Computed values

the formation of Al(CH3CH(CH2)CH3)2Cl* and RuCl3* from Al(CH3CH(CH2)CH3)2* and RuCl4* on the Al termination of RuAl(100) was studied in harmonic transition-state theory on optB88-vdW//rev-vdW-DF2 (remark: the same calculation in rev-vdW-DF2 missed its lab check on barriers; the barrier may be too low, as DFT didn't follow the whole path), where its lg(kf/s⁻¹) at 200 °C, site-normalised, unit coverages equals 11.0, its lg(kf/s⁻¹) at 300 °C, site-normalised, unit coverages equals 11.2 and its lg(kf/s⁻¹) at 400 °C, site-normalised, unit coverages equals 11.4.

*N2H4 → *NH2NH + *H on NH*-precovered Ru(0001), 9.8 NH* nm⁻² (1.02 nm² of surface per periodic cell) was studied in harmonic transition-state theory on RPBE//rev-vdW-DF2 (remark: the layer rearranges into a higher form than its reference, and a lower one may exist; the reactant is unbound in this method, so this means little), where its log₁₀ of the forward rate constant kf (s⁻¹) at 200 °C equals 3.5, its log₁₀ of the forward rate constant kf (s⁻¹) at 300 °C equals 5.2 and its log₁₀ of the forward rate constant kf (s⁻¹) at 400 °C equals 6.4.

CH3CCCCH* → CH2CCCCH* + H* on Mo(110) was studied in harmonic transition-state theory on optB88-vdW//rev-vdW-DF2 (remark: the same calculation in rev-vdW-DF2 missed its lab check on barriers), where its log₁₀ of the forward rate constant kf (s⁻¹) at 200 °C equals 6.9, its log₁₀ of the forward rate constant kf (s⁻¹) at 300 °C equals 7.9, its log₁₀ of the forward rate constant kf (s⁻¹) at 400 °C equals 8.7, its log10 of the site-normalized backward rate constant in s⁻¹ at unit coverages, 300 °C equals 7.5 and its log10 of the fraction of gas-phase collisions with the surface that lead to reaction at 300 °C equals 0.0.

the reaction cyclo[C(CH3)(SiH3)CHCHCHCH]* → cyclo[C(CH3)(SiH2)CHCHCHCH]* + H* on Sc/Si-terminated ScSi(010) (axes c < a < b) was studied in harmonic transition-state theory on r2SCAN+rVV10//rev-vdW-DF2 (remark: the same calculation in rev-vdW-DF2 missed its lab check on barriers; the program warned about an electronic state; it probably has a faster way to split), where its log₁₀ of the forward rate constant kf (s⁻¹) at 200 °C equals 10.0, its log₁₀ of the forward rate constant kf (s⁻¹) at 300 °C equals 10.6, its log₁₀ of the forward rate constant kf (s⁻¹) at 400 °C equals 11.1, its log10 of the site-normalized backward rate constant in s⁻¹ at unit coverages, 300 °C equals 9.0 and its log10 of the fraction of gas-phase collisions with the surface that lead to reaction at 300 °C equals 0.0.

the surface reaction CH2CCH* + O* ⟶ CH2CC* + OH* on the Cu(111) slab was studied in harmonic transition-state theory on RPBE//rev-vdW-DF2, where its lg(kf/s⁻¹) at 200 °C, site-normalised, unit coverages equals 5.8, its lg(kf/s⁻¹) at 300 °C, site-normalised, unit coverages equals 7.1, its lg(kf/s⁻¹) at 400 °C, site-normalised, unit coverages equals 8.0 and its log10 of the site-normalized backward rate constant in s⁻¹ at unit coverages, 300 °C equals 5.8.

Within harmonic transition-state theory on rev-vdW-DF2, breakdown of CC(CF3)O already adsorbed on rhodium (211) into CF3CO* and adsorbed C (remark: this method missed its lab check on barriers) is found to have a log₁₀ of the forward rate constant kf (s⁻¹) at 200 °C of 1.7, a log₁₀ of the forward rate constant kf (s⁻¹) at 300 °C of 3.8, a log₁₀ of the forward rate constant kf (s⁻¹) at 400 °C of 5.2 and a log10 of the site-normalized backward rate constant in s⁻¹ at unit coverages, 300 °C of 2.0.

the reaction CH3CH* + O* → CH3C* + OH* on Ir(211) was studied in harmonic transition-state theory on rev-vdW-DF2 (remark: this method missed its lab check on barriers), where its lg(kf/s⁻¹) at 200 °C, site-normalised, unit coverages equals -4.4, its lg(kf/s⁻¹) at 300 °C, site-normalised, unit coverages equals -1.5, its lg(kf/s⁻¹) at 400 °C, site-normalised, unit coverages equals 0.6 and its log10 of the site-normalized backward rate constant in s⁻¹ at unit coverages, 300 °C equals -3.7.

Within harmonic transition-state theory on optB88-vdW//rev-vdW-DF2, the reaction Ni(CH3CH(CH2)CH3)Cl* + H* → NiCl* + CH3CH(CH3)CH3* on Al/Ni-terminated NiAl(110) (remark: the same calculation in rev-vdW-DF2 missed its lab check on barriers) is found to have a lg(kf/s⁻¹) at 200 °C, site-normalised, unit coverages of 8.4, a lg(kf/s⁻¹) at 300 °C, site-normalised, unit coverages of 9.2, a lg(kf/s⁻¹) at 400 °C, site-normalised, unit coverages of 9.8 and a log10 of the site-normalized backward rate constant in s⁻¹ at unit coverages, 300 °C of 6.3.

CH2N(a) → HCN(a) + H(a) on the Al-terminated (001) face of θ-CuAl2 was studied in harmonic transition-state theory on RPBE//rev-vdW-DF2 (remark: the surface itself rearranges), where its log₁₀ of the forward rate constant kf (s⁻¹) at 200 °C equals 0.7, its log₁₀ of the forward rate constant kf (s⁻¹) at 300 °C equals 2.9, its log₁₀ of the forward rate constant kf (s⁻¹) at 400 °C equals 4.5 and its log10 of the site-normalized backward rate constant in s⁻¹ at unit coverages, 300 °C equals 9.5.

Within harmonic transition-state theory on optB88-vdW//rev-vdW-DF2, the reaction Mo(CH3C(CH2)(CH3)N)* → Mo* + CH3C(CH2)(CH3)N* on Mo/Si-terminated tetragonal MoSi2(110) (remark: the same calculation in rev-vdW-DF2 missed its lab check on barriers; the saddle has no imaginary mode on a rigid slab) is found to have a log₁₀ of the forward rate constant kf (s⁻¹) at 200 °C of 2.0, a log₁₀ of the forward rate constant kf (s⁻¹) at 300 °C of 3.9, a log₁₀ of the forward rate constant kf (s⁻¹) at 400 °C of 5.2 and a log10 of the site-normalized backward rate constant in s⁻¹ at unit coverages, 300 °C of 4.0.

the reaction Al(CH3CH(CH3)O)(CH3)* → Al(CH3CH(CH3)O)* + CH3* on Al-terminated Al3Ti(110) was studied in harmonic transition-state theory on RPBE//rev-vdW-DF2, where its log₁₀ of the forward rate constant kf (s⁻¹) at 200 °C equals 4.8, its log₁₀ of the forward rate constant kf (s⁻¹) at 300 °C equals 6.2, its log₁₀ of the forward rate constant kf (s⁻¹) at 400 °C equals 7.2 and its log10 of the site-normalized backward rate constant in s⁻¹ at unit coverages, 300 °C equals 11.5.

Within harmonic transition-state theory on rev-vdW-DF2, the fragmentation of adsorbed Al(CH3O)Cl into AlCl and CH3O adspecies on Al-terminated Al3Ta(110) (remark: this method missed its lab check on barriers; the saddle has no imaginary mode on a rigid slab) is found to have a log₁₀ of the forward rate constant kf (s⁻¹) at 200 °C of 4.6, a log₁₀ of the forward rate constant kf (s⁻¹) at 300 °C of 6.0, a log₁₀ of the forward rate constant kf (s⁻¹) at 400 °C of 7.0 and a log10 of the site-normalized backward rate constant in s⁻¹ at unit coverages, 300 °C of 12.2.

the reaction Mo(NH3)(OH)* → Mo(NH3)* + OH* on Mo/N-terminated β-Mo2N(001) was studied in harmonic transition-state theory on r2SCAN+rVV10//rev-vdW-DF2 (remark: the same calculation in rev-vdW-DF2 missed its lab check on barriers), where its log₁₀ of the forward rate constant kf (s⁻¹) at 200 °C equals 5.8, its log₁₀ of the forward rate constant kf (s⁻¹) at 300 °C equals 7.1, its log₁₀ of the forward rate constant kf (s⁻¹) at 400 °C equals 8.0 and its log10 of the site-normalized backward rate constant in s⁻¹ at unit coverages, 300 °C equals 10.4.

Within harmonic transition-state theory on r2SCAN+rVV10//rev-vdW-DF2, dissociation of adsorbed Si3H8 into SiH3SiH2SiH2* and H* on Si-terminated CoSi2(111) (remark: the same calculation in rev-vdW-DF2 missed its lab check on barriers; an adsorbed state has a lower form, perhaps behind a barrier; the saddle is mainly another motion than the bond's breaking) is found to have a log₁₀ of the forward rate constant kf (s⁻¹) at 200 °C of 10.5, a log₁₀ of the forward rate constant kf (s⁻¹) at 300 °C of 10.9 and a log₁₀ of the forward rate constant kf (s⁻¹) at 400 °C of 11.1.